DFT results

With transition-state theory on r2SCAN on r2SCAN+rVV10 geometries, we obtain for one N2 molecule in SiO2 glass of ordinary density modelled by the bond-switching method (remark: the same calculation in r2SCAN+rVV10 missed its lab check on average over such films; the glass is a bond-switching model; uncertain by an order of magnitude or more; this model of silica is too open, and so too permeable; in some cells the top is approximate, as no saddle converged) a log10 of the permeation coefficient in mol/(m·s·Pa) (low-pressure limit, 25 °C, median of 5 cells) of -33.1, a log10 of the permeation coefficient in mol/(m·s·Pa) (low-pressure limit, 200 °C, median of 5 cells) of -26.6, a log10 of the permeation coefficient in mol/(m·s·Pa) (low-pressure limit, 400 °C, median of 5 cells) of -23.2 and a log10 of the permeation coefficient in mol/(m·s·Pa) (low-pressure limit, 900 °C, median of 5 cells) of -19.6.